θ-Al2O3 (space group C2/m), interstitial C, in the lowest form on its migration path / HSE (remark: not checked against measurements) / defect relaxation volume in charge state -2 at E_F = E_VBM 14.6 Å^3 / relaxation volume ΔV_rel of the -2 charge state, Fermi energy at the conduction band edge 0.1 Å^3
Nb (space group Im-3m), F bound to a monovacancy, F next to 5 Nb / r²SCAN (remark: rough, from a coarse k-mesh) / relaxation volume -3.4 Å^3
monoclinic Ga2O3, silicon-lithium pair (Si_Ga–Li_Ga), in its lowest form at each charge / DD-r2SCAN (remark: not checked against measurements) / defect relaxation volume in charge state +1 at E_F = E_VBM -2.2 Å^3 / relaxation volume ΔV_rel of the +1 charge state, Fermi energy at the conduction band edge 5.0 Å^3
TaN (space group P-62m), B migration by the interstitial mechanism, at rest B takes a site of N and pushes that atom out, at the highest saddle for diffusion in three dimensions, B next to 1 N, host N displaced off the lattice sites / r²SCAN (remark: rough, from a coarse k-mesh) / relaxation volume 11.4 Å^3
TiSi (space group Pnma), vacancy-oxygen pair (V_Ti–O_i) / r²SCAN / point-defect relaxation volume from a 192-site supercell calculation 2.0 Å^3 / minimum interatomic distance between the defect atom and Si 1.76 Å / O–vacancy-centre distance 1.65 Å / net atomic charge of the O defect atom from Bader analysis -1.49 e
rutile SnO2, palladium at the tin position, in its lowest form at each charge / DD-r2SCAN (remark: not checked against measurements) / defect relaxation volume in charge state -1 at E_F = E_VBM 0.1 Å^3 / relaxation volume ΔV_rel of the -1 charge state, Fermi energy at the conduction band edge -8.5 Å^3
Ti2N (space group P42/mnm), Ar bound to the Ti vacancy, Ar next to 4 N and 5 Ti / r²SCAN (remark: rough, from a coarse k-mesh) / relaxation volume 7.2 Å^3
cubic Y2O3, silicon-germanium pair (Si_Y–Ge_Y), in its lowest form at each charge / r²SCAN (remark: not checked against measurements) / defect relaxation volume in charge state -2 at E_F = E_VBM 4.2 Å^3 / relaxation volume ΔV_rel of the -2 charge state, Fermi energy at the conduction band edge -4.5 Å^3 / minimum dE_f/dε over defect orientations for biaxial tensile strain in the (001) plane, q = -2, E_F at the VBM -52 meV/% / max. slope of formation energy vs. (001) biaxial tensile strain across orientational variants of the defect, q = -2, E_F = VBM -32 meV/% / strain sensitivity of the defect formation energy under [110] uniaxial tensile stress, signed minimum over orientations (q = -2, Fermi level at VBM) -99 meV/% / upper limit over orientations of the formation energy vs. tensile strain slope, uniaxial stress along [110], charge -2, Fermi energy at the valence band edge 57 meV/%
α-quartz SiO2 (space group P3221), boron-aluminum pair (B_Si–Al_Si), in its lowest form at each charge / HSE (remark: not checked against measurements) / defect relaxation volume in charge state -1 at E_F = E_VBM -1.8 Å^3 / relaxation volume ΔV_rel of the -1 charge state, Fermi energy at the conduction band edge -18.6 Å^3
ZrSiO4 (space group I41/amd), F on O's site next to Y on Zr's site, in its lowest form at each charge / HSE (remark: not checked against measurements) / defect relaxation volume in charge state +1 at E_F = E_VBM 9.4 Å^3 / relaxation volume ΔV_rel of the +1 charge state, Fermi energy at the conduction band edge 13.8 Å^3
monoclinic HfO2 (space group P21/c), copper-strontium pair (Cu_i–Sr_Hf), in its lowest form at each charge / HSE (remark: not checked against measurements) / defect relaxation volume for q = 0 19.7 Å^3
cubic Sc2O3, vacancy-aluminum pair (V_O–Al_Sc), in its lowest form at each charge / r²SCAN (remark: not checked against measurements) / defect relaxation volume for q = 0 -7.5 Å^3 / lowest (most negative or least positive) strain derivative of the formation energy among defect orientations, (001) biaxial tension, q = 0 79 meV/% / largest (most positive or least negative) strain derivative of the formation energy among defect orientations, (001) biaxial tension, q = 0 112 meV/% / minimum ∂E_form/∂ε over orientations, uniaxial tension along [110] with lateral relaxation, charge state 0 26 meV/% / highest slope of formation energy vs. tensile strain among defect orientations, uniaxial stress along [110], charge 0 55 meV/%
zinc-blende AlAs, vacancy-silicon pair (V_As–Si_Al), in its lowest form at each charge / HSE (remark: not checked against measurements) / defect relaxation volume for q = 0 -24.0 Å^3 / dE_f/dε for biaxial strain in the (001) plane, tension positive, q = 0 119 meV/% / minimum ∂E_form/∂ε over orientations, uniaxial tension along [110] with lateral relaxation, charge state 0 -2 meV/% / highest slope of formation energy vs. tensile strain among defect orientations, uniaxial stress along [110], charge 0 118 meV/%
wurtzite GaN (space group P63mc), fluorine-manganese pair (F_i–Mn_Ga), in its lowest form at each charge / r²SCAN (remark: not checked against measurements) / defect relaxation volume for q = 0 6.8 Å^3 / dE_f/dε for biaxial strain in the (001) plane, tension positive, q = 0 -84 meV/% / minimum ∂E_form/∂ε over orientations, uniaxial tension along [100] with lateral relaxation, charge state 0 -38 meV/% / highest slope of formation energy vs. tensile strain among defect orientations, uniaxial stress along [100], charge 0 -9 meV/%
zinc-blende InP (space group F-43m), bismuth at the indium position, in its lowest form at each charge / r²SCAN / defect relaxation volume in charge state +2 at E_F = E_VBM 12.8 Å^3 / relaxation volume ΔV_rel of the +2 charge state, Fermi energy at the conduction band edge 40.2 Å^3 / strain derivative of the defect formation energy, dE_f/dε, for biaxial tension in the (001) plane, q = +2, E_F at the VBM -50 meV/% / slope of defect formation energy vs. tensile strain, uniaxial stress along [110], charge +2, Fermi level at the valence band edge -25 meV/%
CuAl2 (space group I4/mcm), interstitial N next to a vacancy of Cu / r²SCAN / point-defect relaxation volume from a 192-site supercell calculation 0.5 Å^3 / minimum interatomic distance between the defect atom and Al 1.87 Å / N–vacancy-centre distance 2.81 Å
ZrC (space group Fm-3m), O bound to the Zr vacancy, O next to 5 Zr, host C displaced off the lattice sites / r²SCAN (remark: rough, from a coarse k-mesh) / relaxation volume 1.3 Å^3
argutite (GeO2), interstitial gold atom, in the lowest form on its migration path / r²SCAN (remark: not checked against measurements) / defect relaxation volume in charge state +1 at E_F = E_VBM 25.4 Å^3 / relaxation volume ΔV_rel of the +1 charge state, Fermi energy at the conduction band edge 33.6 Å^3
wurtzite AlN (space group P63mc), silicon-beryllium pair (Si_Al–Be_Al), in its lowest form at each charge / HSE (remark: not checked against measurements) / defect relaxation volume in charge state +1 at E_F = E_VBM -4.9 Å^3 / relaxation volume ΔV_rel of the +1 charge state, Fermi energy at the conduction band edge 2.0 Å^3 / strain derivative of the defect formation energy, dE_f/dε, for biaxial tension in the (001) plane, q = +1, E_F at the VBM 245 meV/% / slope of defect formation energy vs. tensile strain, uniaxial stress along [100], charge +1, Fermi level at the valence band edge 87 meV/%
4H-SiC (space group P63mc), Be on Si's site next to Cl on C's site, in its lowest form at each charge / r²SCAN (remark: not checked against measurements) / defect relaxation volume for q = 0 8.3 Å^3 / dE_f/dε for biaxial strain in the (001) plane, tension positive, q = 0 -224 meV/% / minimum ∂E_form/∂ε over orientations, uniaxial tension along [100] with lateral relaxation, charge state 0 -100 meV/% / highest slope of formation energy vs. tensile strain among defect orientations, uniaxial stress along [100], charge 0 -75 meV/%
rhombohedral LaAlO3 (space group R-3c), interstitial vanadium (V, which isn't a vacancy), in the lowest form on its migration path / GGA-PBEsol (remark: rough, as the host's stress is far from linear; a rival form or path lies close; not checked against measurements) / defect relaxation volume in charge state +2 at E_F = E_VBM 18.7 Å^3 / relaxation volume ΔV_rel of the +2 charge state, Fermi energy at the conduction band edge 16.4 Å^3
zinc-blende ZnS (space group F-43m), interstitial Li, in the lowest form on its migration path / r²SCAN (remark: not checked against measurements) / defect relaxation volume in charge state +1 at E_F = E_VBM 11.2 Å^3 / relaxation volume ΔV_rel of the +1 charge state, Fermi energy at the conduction band edge 20.6 Å^3
zinc-blende GaAs, interstitial carbon atom, in its lowest form at each charge / DD-r2SCAN (remark: the spin is unsure) / defect relaxation volume for q = 0 14.3 Å^3 / lowest (most negative or least positive) strain derivative of the formation energy among defect orientations, (001) biaxial tension, q = 0 -134 meV/% / largest (most positive or least negative) strain derivative of the formation energy among defect orientations, (001) biaxial tension, q = 0 38 meV/% / minimum ∂E_form/∂ε over orientations, uniaxial tension along [110] with lateral relaxation, charge state 0 -66 meV/% / highest slope of formation energy vs. tensile strain among defect orientations, uniaxial stress along [110], charge 0 59 meV/%
diamond-cubic Ge, substitutional technetium, in its lowest form at each charge / HSE / defect relaxation volume in charge state -1 at E_F = E_VBM -1.3 Å^3 / relaxation volume ΔV_rel of the -1 charge state, Fermi energy at the conduction band edge -9.4 Å^3 / strain derivative of the defect formation energy, dE_f/dε, for biaxial tension in the (001) plane, q = -1, E_F at the VBM 8 meV/% / slope of defect formation energy vs. tensile strain, uniaxial stress along [110], charge -1, Fermi level at the valence band edge 4 meV/%